rhombohedral Al2Cu4Ir [R-3m] was studied in SevenNet-0 (machine-learned potential), where its elastic constant C44 equals 32.10 GPa, its Poisson's ratio (Hill average) equals 0.362, its longitudinal speed of sound in a polycrystal equals 4.006 km/s, its transverse speed of sound in a polycrystal equals 1.865 km/s and its elastic Debye temperature equals 263.6 K.

Sr2PI [R-3m] (on the lattice of Sr2AsI) was studied in PET-OMat-S (machine-learned potential), where its elastic constant C44 equals 12.28 GPa, its Poisson's ratio (Hill average) equals 0.226, its longitudinal speed of sound in a polycrystal equals 3.390 km/s, its transverse speed of sound in a polycrystal equals 2.018 km/s and its elastic Debye temperature equals 200.0 K.

KScTe2 [R-3m] was studied in PET-OMat-S (machine-learned potential), where its elastic constant C44 equals 17.23 GPa, its Poisson's ratio (Hill average) equals 0.258, its longitudinal speed of sound in a polycrystal equals 3.513 km/s, its transverse speed of sound in a polycrystal equals 2.006 km/s and its elastic Debye temperature equals 206.8 K.

rhombohedral CoFeBaP2O8 [R3] was studied in CHGNet 0.3.0 (machine-learned potential), where its elastic constant C44 equals 18.56 GPa, its Poisson's ratio (Hill average) equals 0.316, its longitudinal speed of sound in a polycrystal equals 4.310 km/s, its transverse speed of sound in a polycrystal equals 2.237 km/s and its elastic Debye temperature equals 318.5 K.